DFT results

amorphous SiO2 slab bearing 1.4 free OH groups per square nanometer, one impact of a neutral 5 eV H atom, incident along the normal, aimed at a point 0.1 Å from the highest Si atom, on a line that passes 1.28 Å from O at the top and 1.96 Å from H 0.1 Å above the top, slab at 0 K by r2SCAN molecular dynamics (remark: one trajectory, not a mean; a learned potential made the glass) -> depth of the lowest point of the H trajectory below the topmost target atom (negative above it) -0.14 angstrom, closest-approach distance r_min of the projectile to any hydrogen atom 2.03 angstrom, closest-approach distance r_min of the projectile to any oxygen atom 1.41 angstrom, closest-approach distance r_min of the projectile to any silicon atom 1.13 angstrom, max. recoil KE of any O slab atom 0.21 eV, max. recoil KE of any Si slab atom 0.22 eV
clean Mo(110), one impact of a neutral 5 eV H atom, incident along the normal, on a line that passes 0.87 Å from Mo at the top and 0.84 Å from Mo 2.1 Å below the top, slab at 0 K by r2SCAN molecular dynamics (remark: one trajectory, not a mean; leaves out the loss to the electrons, which may be larger) -> depth of the lowest point of the H trajectory below the topmost target atom (negative above it) -0.25 angstrom, closest-approach distance r_min of the projectile to any molybdenum atom 1.22 angstrom